Task: estimate the r²SCAN result for tetragonal Fe₂Sr₂OS₂F₂ (space group I4/mmm).
Answer: vibrational contribution to the free energy at 50 K 39 meV atom⁻¹, vibrational contribution to the free energy at 100 K 36 meV atom⁻¹, vibrational contribution to the free energy at 200 K 21 meV atom⁻¹, vibrational contribution to the free energy at 298 K -5 meV atom⁻¹, vibrational contribution to the free energy at 600 K -125 meV atom⁻¹ and vibrational contribution to the free energy at 1000 K -342 meV atom⁻¹

Task: estimate the r²SCAN result for hexagonal ordered Sc₁.₅Al₀.₅N (space group P6₃/mmc).
Answer: vibrational contribution to the free energy at 50 K 60 meV atom⁻¹, vibrational contribution to the free energy at 100 K 59 meV atom⁻¹, vibrational contribution to the free energy at 200 K 51 meV atom⁻¹, vibrational contribution to the free energy at 298 K 35 meV atom⁻¹, vibrational contribution to the free energy at 600 K -51 meV atom⁻¹ and vibrational contribution to the free energy at 1000 K -222 meV atom⁻¹

Q: What does r²SCAN give for double perovskite IrCaSr₂O₆?
A: The vibrational contribution to the free energy at 50 K is 58 meV atom⁻¹, the vibrational contribution to the free energy at 100 K is 56 meV atom⁻¹, the vibrational contribution to the free energy at 200 K is 44 meV atom⁻¹, the vibrational contribution to the free energy at 298 K is 25 meV atom⁻¹, the vibrational contribution to the free energy at 600 K is -73 meV atom⁻¹ and the vibrational contribution to the free energy at 1000 K is -259 meV atom⁻¹.

Task: estimate the r²SCAN result for monoclinic BiGdO₄ (space group P2₁/c).
Answer: vibrational contribution to the free energy at 50 K 58 meV atom⁻¹, vibrational contribution to the free energy at 100 K 56 meV atom⁻¹, vibrational contribution to the free energy at 200 K 44 meV atom⁻¹, vibrational contribution to the free energy at 298 K 25 meV atom⁻¹, vibrational contribution to the free energy at 600 K -73 meV atom⁻¹ and vibrational contribution to the free energy at 1000 K -258 meV atom⁻¹

Task: estimate the r²SCAN result for monoclinic potassium hexafluorozirconate (space group C2/c).
Answer: vibrational contribution to the free energy at 50 K 46 meV atom⁻¹, vibrational contribution to the free energy at 100 K 43 meV atom⁻¹, vibrational contribution to the free energy at 200 K 30 meV atom⁻¹, vibrational contribution to the free energy at 298 K 7 meV atom⁻¹, vibrational contribution to the free energy at 600 K -104 meV atom⁻¹ and vibrational contribution to the free energy at 1000 K -308 meV atom⁻¹

Q: What does r2SCAN+rVV10 give for orthorhombic Pt₃Cs₂Se₄ (space group Fmmm)?
A: The vibrational contribution to the free energy at 50 K is 21 meV atom⁻¹, the vibrational contribution to the free energy at 100 K is 14 meV atom⁻¹, the vibrational contribution to the free energy at 200 K is -14 meV atom⁻¹, the vibrational contribution to the free energy at 298 K is -54 meV atom⁻¹, the vibrational contribution to the free energy at 600 K is -219 meV atom⁻¹ and the vibrational contribution to the free energy at 1000 K is -499 meV atom⁻¹.

Q: What does r²SCAN give for trigonal Ru₃Sr₆O₁₄ (space group P3)?
A: The vibrational contribution to the free energy at 50 K is 55 meV atom⁻¹, the vibrational contribution to the free energy at 100 K is 52 meV atom⁻¹, the vibrational contribution to the free energy at 200 K is 39 meV atom⁻¹, the vibrational contribution to the free energy at 298 K is 17 meV atom⁻¹, the vibrational contribution to the free energy at 600 K is -88 meV atom⁻¹ and the vibrational contribution to the free energy at 1000 K is -284 meV atom⁻¹.

Task: estimate the r²SCAN result for rhombohedral nickel subsulfide.
Answer: vibrational contribution to the free energy at 50 K 44 meV atom⁻¹, vibrational contribution to the free energy at 100 K 43 meV atom⁻¹, vibrational contribution to the free energy at 200 K 31 meV atom⁻¹, vibrational contribution to the free energy at 298 K 10 meV atom⁻¹, vibrational contribution to the free energy at 600 K -96 meV atom⁻¹ and vibrational contribution to the free energy at 1000 K -294 meV atom⁻¹

Task: estimate the r²SCAN result for trigonal rubidium hexafluoroplatinate(IV) (space group P-3m1).
Answer: vibrational contribution to the free energy at 50 K 44 meV atom⁻¹, vibrational contribution to the free energy at 100 K 40 meV atom⁻¹, vibrational contribution to the free energy at 200 K 22 meV atom⁻¹, vibrational contribution to the free energy at 298 K -6 meV atom⁻¹, vibrational contribution to the free energy at 600 K -131 meV atom⁻¹ and vibrational contribution to the free energy at 1000 K -355 meV atom⁻¹

Q: What does r²SCAN give for Tm2Ru2O7 (space group Fd-3m)?
A: The vibrational contribution to the free energy at 50 K is 65 meV atom⁻¹, the vibrational contribution to the free energy at 100 K is 64 meV atom⁻¹, the vibrational contribution to the free energy at 200 K is 54 meV atom⁻¹, the vibrational contribution to the free energy at 298 K is 38 meV atom⁻¹, the vibrational contribution to the free energy at 600 K is -50 meV atom⁻¹ and the vibrational contribution to the free energy at 1000 K is -222 meV atom⁻¹.

Task: estimate the r²SCAN result for orthorhombic ZnCu₂GeSe₂S₂ (space group Fmm2).
Answer: vibrational contribution to the free energy at 50 K 33 meV atom⁻¹, vibrational contribution to the free energy at 100 K 29 meV atom⁻¹, vibrational contribution to the free energy at 200 K 10 meV atom⁻¹, vibrational contribution to the free energy at 298 K -20 meV atom⁻¹, vibrational contribution to the free energy at 600 K -153 meV atom⁻¹ and vibrational contribution to the free energy at 1000 K -388 meV atom⁻¹

Task: estimate the r²SCAN result for L21 AlMnPd₂.
Answer: vibrational contribution to the free energy at 50 K 31 meV atom⁻¹, vibrational contribution to the free energy at 100 K 27 meV atom⁻¹, vibrational contribution to the free energy at 200 K 8 meV atom⁻¹, vibrational contribution to the free energy at 298 K -21 meV atom⁻¹, vibrational contribution to the free energy at 600 K -155 meV atom⁻¹ and vibrational contribution to the free energy at 1000 K -392 meV atom⁻¹

Q: What does r²SCAN give for orthorhombic CdCsP₃O₉ (space group Pnma)?
A: The vibrational contribution to the free energy at 50 K is 88 meV atom⁻¹, the vibrational contribution to the free energy at 100 K is 86 meV atom⁻¹, the vibrational contribution to the free energy at 200 K is 74 meV atom⁻¹, the vibrational contribution to the free energy at 298 K is 56 meV atom⁻¹, the vibrational contribution to the free energy at 600 K is -32 meV atom⁻¹ and the vibrational contribution to the free energy at 1000 K is -199 meV atom⁻¹.

Task: estimate the r²SCAN result for triclinic Ag₂BaSiSeS₃ (space group P1).
Answer: vibrational contribution to the free energy at 50 K 32 meV atom⁻¹, vibrational contribution to the free energy at 100 K 26 meV atom⁻¹, vibrational contribution to the free energy at 200 K 2 meV atom⁻¹, vibrational contribution to the free energy at 298 K -32 meV atom⁻¹, vibrational contribution to the free energy at 600 K -180 meV atom⁻¹ and vibrational contribution to the free energy at 1000 K -433 meV atom⁻¹

Q: What does r²SCAN give for rhombohedral Cs₂CdSe₂O₆ (space group R-3m)?
A: The vibrational contribution to the free energy at 50 K is 52 meV atom⁻¹, the vibrational contribution to the free energy at 100 K is 47 meV atom⁻¹, the vibrational contribution to the free energy at 200 K is 30 meV atom⁻¹, the vibrational contribution to the free energy at 298 K is 3 meV atom⁻¹, the vibrational contribution to the free energy at 600 K is -118 meV atom⁻¹ and the vibrational contribution to the free energy at 1000 K is -333 meV atom⁻¹.

Q: What does r2SCAN+U give for orthorhombic NiLiAsO₄ (space group Pnma)?
A: The vibrational contribution to the free energy at 50 K is 73 meV atom⁻¹, the vibrational contribution to the free energy at 100 K is 72 meV atom⁻¹, the vibrational contribution to the free energy at 200 K is 64 meV atom⁻¹, the vibrational contribution to the free energy at 298 K is 50 meV atom⁻¹, the vibrational contribution to the free energy at 600 K is -30 meV atom⁻¹ and the vibrational contribution to the free energy at 1000 K is -190 meV atom⁻¹.